Within PET-OMat-S (machine-learned potential), LuIn3GaN5 (R3m) is found to have an elastic constant C44 of 37.71 GPa, a Poisson's ratio (Hill average) of 0.317, a longitudinal speed of sound in a polycrystal of 5.211 km/s, a transverse speed of sound in a polycrystal of 2.696 km/s and an elastic Debye temperature of 361.2 K.
BeAg2TiSe4 (I-4, No. 82) (under 3 GPa) was studied in HSE06 (remark: without LO-TO splitting), where its highest zone-center phonon equals 484 cm⁻¹.